Simulation summary

| crystal | space group | system | method | enthalpy relative to the Fd-3m phase [meV/atom] |
|---|---|---|---|---|
| PbSnO3 | C2/m | at 6 GPa | PET-OMAD-S (machine-learned potential) | -79.29 |